Task: estimate the r2SCAN meta-GGA result for double perovskite Ba$_{2}$ErSbO$_{6}$.
Answer: electronic density of states near the Fermi level (within about 0.2 eV) 0.754 states/eV per atom, DOS spin polarization near E$_{F}$ -100 % and largest on-site spin moment 2.878 μB